rev-vdW-DF2 run on atomic Br adsorbed on Si-terminated hexagonal MoSi2(10-11) (remark: the surface itself rearranges) finished: ΔZPE of adsorption = 0.02 eV, adsorbate net charge from Bader charge analysis = -0.56 e, ΔΦ_ads at an area of 1.07 nm² per adsorbate = -0.16 eV, top harmonic vibrational frequency of the adsorbed species = 154 1/cm
rev-vdW-DF2 run on CH3CH2CH2CH3 on Ru(0001) finished: ΔZPE of adsorption = -0.06 eV, adsorbate net charge from Bader charge analysis = -0.01 e, ΔΦ_ads at an area of 1.02 nm² per adsorbate = -0.71 eV, top harmonic vibrational frequency of the adsorbed species = 3008 1/cm
rev-vdW-DF2 run on AlCpCl2 adsorbed on Al-terminated Al3Ti(110) finished: ΔZPE of adsorption = -0.02 eV, adsorbate net charge from Bader charge analysis = -1.32 e, ΔΦ_ads at an area of 1.4 nm² per adsorbate = -0.06 eV, top harmonic vibrational frequency of the adsorbed species = 3131 1/cm
rev-vdW-DF2 run on Hdmap adsorbed on Ni(111), Hdmap: 1-dimethylamino-2-propanol finished: ΔZPE of adsorption = 0 eV, adsorbate net charge from Bader charge analysis = 0.08 e, ΔΦ_ads at an area of 0.85 nm² per adsorbate = -1.16 eV, top harmonic vibrational frequency of the adsorbed species = 3648 1/cm
rev-vdW-DF2 run on adsorbed AlBrCl2 on Al-terminated Al3Ta(110) finished: ΔZPE of adsorption = 0.01 eV, adsorbate net charge from Bader charge analysis = -1.01 e, ΔΦ_ads at an area of 1.4 nm² per adsorbate = 0.54 eV, top harmonic vibrational frequency of the adsorbed species = 363 1/cm
rev-vdW-DF2 run on CH3NCH2 adsorbed on Al/Co-terminated CoAl(110) finished: ΔZPE of adsorption = 0.01 eV, adsorbate net charge from Bader charge analysis = -0.92 e, ΔΦ_ads at an area of 0.91 nm² per adsorbate = -0.80 eV, top harmonic vibrational frequency of the adsorbed species = 3000 1/cm
rev-vdW-DF2 run on cyclo[C(O)CH2CHCHCHCHCHCH](ads) on Cu(111) finished: ΔZPE of adsorption = -0.05 eV, adsorbate net charge from Bader charge analysis = -0.80 e, ΔΦ_ads at an area of 0.9 nm² per adsorbate = -0.97 eV, top harmonic vibrational frequency of the adsorbed species = 3049 1/cm
rev-vdW-DF2 run on adsorbed SiI3CH3 on Si-terminated TaSi2(10-12) finished: ΔZPE of adsorption = 0.01 eV, adsorbate net charge from Bader charge analysis = 0.03 e, ΔΦ_ads at an area of 1.53 nm² per adsorbate = -0.90 eV, top harmonic vibrational frequency of the adsorbed species = 3037 1/cm
rev-vdW-DF2 run on Al(CH3)2Cp adsorbed on Al-terminated γ-TiAl(110) (remark: some starts fell apart, so it may be short-lived) finished: ΔZPE of adsorption = 0.01 eV, adsorbate net charge from Bader charge analysis = -1.01 e, ΔΦ_ads at an area of 1.37 nm² per adsorbate = -0.39 eV, top harmonic vibrational frequency of the adsorbed species = 3135 1/cm
rev-vdW-DF2 run on Ni(dmap)2 adsorbed on Ni/Si-terminated NiSi(111), dmap: 1-dimethylamino-2-propoxide (remark: some starts fell apart, so it may be short-lived) finished: ΔZPE of adsorption = -0.01 eV, adsorbate net charge from Bader charge analysis = -0.94 e, ΔΦ_ads at an area of 1.54 nm² per adsorbate = -1.71 eV, top harmonic vibrational frequency of the adsorbed species = 3080 1/cm
rev-vdW-DF2 run on HMe-amd adsorbed on Al/Rh-terminated RhAl(110), HMe-amd: N,N'-dimethylacetamidine finished: ΔZPE of adsorption = 0.05 eV, adsorbate net charge from Bader charge analysis = -0.92 e, ΔΦ_ads at an area of 1.01 nm² per adsorbate = -1.14 eV, top harmonic vibrational frequency of the adsorbed species = 3278 1/cm
rev-vdW-DF2 run on adsorbed RuCl2(CO)3 on Al-terminated RuAl(100) (remark: some starts fell apart, so it may be short-lived) finished: ΔZPE of adsorption = -0.02 eV, adsorbate net charge from Bader charge analysis = -1.85 e, ΔΦ_ads at an area of 1.07 nm² per adsorbate = 0.90 eV, top harmonic vibrational frequency of the adsorbed species = 2021 1/cm
rev-vdW-DF2 run on AlH(N(CH3)2)2 adsorbed on the (110) surface of NiAl terminated by both Al and Ni finished: ΔZPE of adsorption = 0.06 eV, adsorbate net charge from Bader charge analysis = -0.07 e, ΔΦ_ads at an area of 0.94 nm² per adsorbate = -1.39 eV, top harmonic vibrational frequency of the adsorbed species = 2999 1/cm
rev-vdW-DF2 run on SiCl4 on Mo(110) finished: ΔZPE of adsorption = 0 eV, adsorbate net charge from Bader charge analysis = -0.22 e, ΔΦ_ads at an area of 1.12 nm² per adsorbate = -0.77 eV, top harmonic vibrational frequency of the adsorbed species = 566 1/cm
rev-vdW-DF2 run on adsorbed SiF2I2 on Si-terminated Mo5Si3(110) finished: ΔZPE of adsorption = 0.01 eV, adsorbate net charge from Bader charge analysis = -0.03 e, ΔΦ_ads at an area of 1.01 nm² per adsorbate = -0.39 eV, top harmonic vibrational frequency of the adsorbed species = 902 1/cm
rev-vdW-DF2 run on CH3I on Co(0001) finished: ΔZPE of adsorption = 0 eV, adsorbate net charge from Bader charge analysis = 0.08 e, ΔΦ_ads at an area of 0.85 nm² per adsorbate = -1.07 eV, top harmonic vibrational frequency of the adsorbed species = 3104 1/cm
rev-vdW-DF2 run on CH3CHNCH3 on the Ru/Si-terminated CsCl-type RuSi(110) surface finished: ΔZPE of adsorption = 0.05 eV, adsorbate net charge from Bader charge analysis = 0.06 e, ΔΦ_ads at an area of 0.97 nm² per adsorbate = -1.40 eV, top harmonic vibrational frequency of the adsorbed species = 3042 1/cm
rev-vdW-DF2 run on ScBr3 adsorbed on Al3Sc(111) exposing both Al and Sc atoms finished: ΔZPE of adsorption = 0.02 eV, adsorbate net charge from Bader charge analysis = -0.54 e, ΔΦ_ads at an area of 1.16 nm² per adsorbate = 0.32 eV, top harmonic vibrational frequency of the adsorbed species = 237 1/cm
rev-vdW-DF2 run on CH3CH2CH2CH3 on W(110) finished: ΔZPE of adsorption = -0.05 eV, adsorbate net charge from Bader charge analysis = -0.07 e, ΔΦ_ads at an area of 1.14 nm² per adsorbate = -0.57 eV, top harmonic vibrational frequency of the adsorbed species = 3008 1/cm
rev-vdW-DF2 run on SiH3CH3 adsorbed on Si-terminated IrSi(011) (axes b < a < c) finished: ΔZPE of adsorption = 0.01 eV, adsorbate net charge from Bader charge analysis = 0.02 e, ΔΦ_ads at an area of 1.57 nm² per adsorbate = -0.40 eV, top harmonic vibrational frequency of the adsorbed species = 3015 1/cm
rev-vdW-DF2 run on adsorbed SiH4 on Si-terminated CoSi2(111) (remark: an adsorbed state has a lower form, perhaps behind a barrier) finished: ΔZPE of adsorption = 0.03 eV, adsorbate net charge from Bader charge analysis = -0.02 e, ΔΦ_ads at an area of 1.12 nm² per adsorbate = -0.04 eV, top harmonic vibrational frequency of the adsorbed species = 2170 1/cm
rev-vdW-DF2 run on Pt(CH3)2(cod) adsorbed on Si-terminated PtSi(011) (axes b < a < c), cod: 1,5-cyclooctadiene finished: ΔZPE of adsorption = 0 eV, adsorbate net charge from Bader charge analysis = -1.10 e, ΔΦ_ads at an area of 1.58 nm² per adsorbate = -0.59 eV, top harmonic vibrational frequency of the adsorbed species = 3054 1/cm
rev-vdW-DF2 run on BF3 on Ir(211) finished: ΔZPE of adsorption = 0.01 eV, adsorbate net charge from Bader charge analysis = -0.06 e, ΔΦ_ads at an area of 1.09 nm² per adsorbate = -0.08 eV, top harmonic vibrational frequency of the adsorbed species = 1399 1/cm
rev-vdW-DF2 run on Si-terminated TiSi(210) slab with CH3I adsorbed (bulk axes b < c < a) finished: ΔZPE of adsorption = 0.01 eV, adsorbate net charge from Bader charge analysis = -0.03 e, ΔΦ_ads at an area of 0.97 nm² per adsorbate = -0.63 eV, top harmonic vibrational frequency of the adsorbed species = 3101 1/cm